DFT results

compound  space group  system  theory  remark  result
AsCd2Ge2P3  C2  Sb_Ge defect  the study of a defect (r²SCAN, against HSE06's band edges)  -  defect formation energy E_f (EF at midgap, most favorable chemical potentials) 0.97 eV; E_form (lowest-energy defect site, midgap EF, growth conditions favouring the defect) 0.97 eV
LiZn2V3O8  C2/m  -  HSE06  -  calculated energy band gap 1.92 eV
CdO6Sb2  P-31m  v_O^0 defect  HSE06  -  change in total cell magnetization due to one vacancy 0.00 μ_B
CaGeSr (001) surface  Pnma  -  RPBE  -  hydrogen adsorption energy calculated with the RPBE functional -0.10 eV
Ni5O8  R-3m  -  r²SCAN+U  -  V/N 10.2 Å^3/atom
AsCuGeS (010) surface  Pca21  -  r2SCAN  -  r2SCAN molecular adsorption energy of CH4 -0.09 eV
GeNi2Sc6 (100) surface  Immm  no spin  r2SCAN  -  surface formation energy 1.44 J/m2
PbPd4Sb3 (20-21) surface  P-6m2  -  r2SCAN  -  surface formation energy 0.83 J/m2
C32Hf24Mo8N  Cm  no spin  r2SCAN  -  calculated energy band gap 0.00 eV
Cu4TeS3  Pmn21  neutral S vacancy, S-rich  r2SCAN  -  ΔEf 1.19 eV
MoO3Y  Pnma  -  HSE06  -  calculated energy band gap 2.62 eV
BiLa3S6  P21/m  v_Bi^0 defect  r2SCAN  -  change in total cell magnetization due to one vacancy 1 μ_B
Al3NO3  R-3m  gap: HSE06  the Bethe-Salpeter equation (on r²SCAN's bands)  -  Eb^BSE (lowest singlet exciton) 0.421 eV; energy of the first bright exciton relative to the lowest singlet exciton 36 meV; splitting between the lowest singlet and the first non-dark singlet 36 meV; total oscillator strength of the lowest bright exciton 1.19 per nm³; lowest bright exciton oscillator strength for optimally polarised light 1.8 per nm³; ΔEST 39.6 meV
Mg4Ta6O19  I23  -  r²SCAN+rVV10  -  formation energy from the elements -2.97 eV per atom
MgPd12Cd3  Im-3m  -  r2SCAN  -  V/N 15.7 Å^3/atom
BaS2 (barium disulfide)  C2/c  -  HSE06  -  calculated smallest valence-to-conduction band separation at the same k-point 2.73 eV
AlSiTe (0001) surface  R-3m  -  the study of adsorption in HSE06 (starting from r²SCAN's structures)  at this coverage  HSE06-calculated hydrogen adsorption energy ΔE_H 1.53 eV
AsNbNi  Pnma  -  PBEsol  -  V/N 13.9 Å^3/atom
Bi5Ca3Pd6 (001) surface  Immm  -  r2SCAN  -  work function Φ 3.69 eV
MgSnAsP  I212121  (010) surface  r²SCAN+rVV10  -  surface formation energy 0.91 J/m2
LaMg4Al2  Cmmm  -  r2SCAN  -  V/N 23.8 Å^3/atom
NaY27B53  P-6m2  no spin  r2SCAN  -  formation energy from the elements -0.56 eV per atom
CaO2Zn  Pnma  -  r²SCAN+rVV10  -  shear modulus of elasticity 67 GPa; elastic modulus 170 GPa
zinc blende aluminum phosphide (110) surface  F-43m  -  band alignment in G0W0 (on r²SCAN's bands)  -  ionisation energy of the most stable surface (G₀W₀) 6.73 eV
BiPd2Te (10-10) surface  P-6m2  -  r2SCAN  on the Bi side of (10−10), S next to Bi and Pd, H to Pd  H2S dissociation barrier relative to the adsorbed molecule at the r2SCAN level 0.59 eV; r2SCAN activation energy for H2S dissociation from the gas phase 0.39 eV; dissociative chemisorption energy of H2S with fragments on neighbouring sites at the r²SCAN level 0.31 eV; r²SCAN transition state energy for dissociative chemisorption of H2S 0.386 eV
AlPd2Sr (010) surface  Pnma  -  r2SCAN  -  work function Φ 3.41 eV
Sr2La8Si5CO26  P1  (111) surface  r2SCAN  -  surface formation energy 1.09 J/m2
Al3LiNi4 (110) surface  P4/mmm  no spin  r2SCAN  -  surface formation energy 1.67 J/m2
CoOPY  P4/nmm  -  r2SCAN  -  mass density 5.60 g/cm³; signed distance to the hull of all other phases (positive above) 3 meV atom⁻¹; cohesive energy 5.89 eV per atom; electronic DOS g(EF) 0.21 per eV per atom
chrysoberyl-type beryllium chromite  -  -  r²SCAN+U  -  V/N 9.1 Å^3/atom
Nb5O17Sr5  Pnnm  -  r2SCAN  -  mass density 5.26 g/cm³; signed distance to the hull of all other phases (positive above) -2 meV atom⁻¹; cohesive energy 6.50 eV per atom; electronic DOS g(EF) 0.14 per eV per atom
BaCuSF (barium copper sulfur fluoride)  P4/nmm  (112) surface plane  r²SCAN+rVV10  -  surface formation energy 0.69 J/m2